{"formula": "ordered Mg0.25Cd0.25Zn0.5S", "sg": "R3m", "case": "-1.5% equibiaxial strain in (0001)", "xc": "DFT-PBEsol", "effective mass of electrons [m0]": 0.18}
{"formula": "N", "sg": "P-1", "case": "-1.5% uniaxial strain along [010]", "xc": "DFT (LDA)", "direction-averaged hole mass mh (harmonic mean) [m0]": 4.920}
{"formula": "Ga3AsTe3", "sg": "R3m", "xc": "DFT-r2SCAN", "remark": "doubtful: it relaxed to a cell whose proportions differ from the given one's by over 8%", "N(E) within ~0.2 eV of EF [states/eV per atom]": 0.041}
{"formula": "Zr2V4TaMoGe4", "sg": "I4mm", "xc": "DFT-PBEsol", "min. optical phonon freq. at Γ (imag. as negative) [cm⁻¹]": 101.0}
{"formula": "Cu2ZnSiS2Te2", "sg": "C2", "xc": "DFT-HSE06", "computed smallest direct gap [eV]": 1.803, "median ħω of optical transitions [eV]": 5.466}
{"formula": "CoTiF6", "sg": "Fm-3m", "case": "fixed MnTiF6 cell", "xc": "DFT-PBEsol", "elastic constant C44 [GPa]": 22.92, "largest atomic spin magnetic moment [μ_B]": 2.725, "Poisson's ratio from the Hill-averaged bulk and shear moduli": 0.296, "polycrystalline longitudinal sound velocity [km/s]": 5.902, "polycrystalline transverse sound velocity [km/s]": 3.179, "Debye temperature (elastic) [K]": 424.4}
{"formula": "La2LuScO6", "sg": "P-6m2", "xc": "HSEsol", "computed smallest direct gap [eV]": 2.968}
{"formula": "PtVMoS6", "sg": "Cm", "xc": "rev-vdW-DF2", "V/N [Å^3/atom]": 17.5}
{"formula": "Ag2PbSiSe2Te2", "sg": "C2", "xc": "HSEsol", "computed smallest direct gap [eV]": 1.554}
{"formula": "SiSb4Se7", "sg": "P-3m1", "xc": "evGW@r2SCAN", "remark": "doubtful", "computed smallest direct gap [eV]": 0.260}
{"formula": "Fe2Se3O12", "sg": "P21/c", "xc": "DFT-PBEsol", "remark": "not the ground state; without LO-TO splitting", "top zone-centre optical mode [cm⁻¹]": 916}
{"formula": "VPd3", "sg": "Pm-3m", "case": "+3% uniaxial strain along [001]", "xc": "TPSS", "magnetic moment [μ_B/atom]": 0.32}
{"formula": "ScNbF8", "sg": "Amm2", "xc": "DD-r2SCANH", "computed smallest direct gap [eV]": 8.366}
{"formula": "La4PTe3", "sg": "Cmmm", "xc": "HSE12s", "N(E) within ~0.2 eV of EF [states/eV per atom]": 0.435}
{"formula": "Zn3AsCl3", "sg": "Pm", "xc": "optB88-vdW", "effective mass of electrons [m0]": 0.21}
{"formula": "Ca4Bi2O", "sg": "I4/mmm", "case": "+4.5% equibiaxial strain in (100)", "xc": "DFT-r2SCAN", "computed band gap [eV]": 0.91}
{"formula": "Fe4IrCuGe2", "sg": "P-4m2", "xc": "DFT-PBEsol", "V/N [Å^3/atom]": 12.1}
{"formula": "Pd4Au2Ag3", "sg": "C2/m", "xc": "EAM (force field)", "min. optical phonon freq. at Γ (imag. as negative) [cm⁻¹]": 58.54}
{"formula": "Co2NiCu3Sn2", "sg": "Pm", "xc": "DFT-PBEsol", "magnetic moment [μ_B/atom]": 0.23}
{"formula": "Ni2PdSn2", "sg": "P3m1", "case": "+1% equibiaxial strain in (0001)", "xc": "DFT-HSE06", "N(E) within ~0.2 eV of EF [states/eV per atom]": 0.324}
{"formula": "K2CrCl2Br2", "sg": "I4/mmm", "xc": "TASK", "N(E) within ~0.2 eV of EF [states/eV per atom]": 0.139, "spin polarisation of the electronic states near the Fermi level [%]": 100, "largest atomic spin magnetic moment [μ_B]": 3.943}
{"formula": "MnW5", "sg": "Cmmm", "case": "AFM stacking of FM (010) layers", "xc": "DFT-PBEsol", "N(E) within ~0.4 eV of EF [states/eV per atom]": 0.789, "largest atomic spin magnetic moment [μ_B]": 1.370, "total energy relative to the ferromagnetically initialized calculation [meV per Mn atom]": 16.71}
{"formula": "ordered Mg0.5Zn0.5PbP2O8", "sg": "C2/m", "xc": "DFT-PBEsol", "V/N [Å^3/atom]": 12.1}
{"formula": "KLaHf2O6", "sg": "Amm2", "case": "at 5 GPa", "xc": "DFT-PBEsol", "V/N [Å^3/atom]": 13.2}
{"formula": "CrPd2Cu", "sg": "Fmmm", "xc": "DFT-r2SCAN", "V/N [Å^3/atom]": 14.0}
{"formula": "Ca2La2Pd2CuAg", "sg": "Cm", "case": "0.5 GPa", "xc": "DFT-HSE06", "computed band gap [eV]": 0.00}
{"formula": "dimorphite (tetraarsenic trisulfide)", "case": "2 GPa", "xc": "N12", "effective mass of electrons [m0]": 0.88}
{"formula": "AuGa2PSe2", "sg": "I-4m2", "xc": "MS2", "remark": "doubtful: it includes the strain energy of another functional's geometry", "formation energy from the elements [eV/atom]": -0.28}
{"formula": "CaCu", "sg": "P63/mmc", "xc": "DFT-HSE06", "computed band gap [eV]": 0.00}
{"formula": "HfMn2Al5", "sg": "I4/mmm", "xc": "PBEsol+DMFT", "highest long-lived on-site d-electron moment in the paramagnetic (PM) phase [μ_B]": 2.240, "largest instantaneous d-shell moment m_inst [μ_B]": 2.744}
{"formula": "LuZnSbO", "sg": "P4/nmm", "xc": "DFT-r2SCAN", "formation energy from the elements [eV/atom]": -1.79}
{"formula": "Zn6Te5Se", "sg": "I222", "xc": "DFT-r2SCAN", "formation energy from the elements [eV/atom]": -0.44}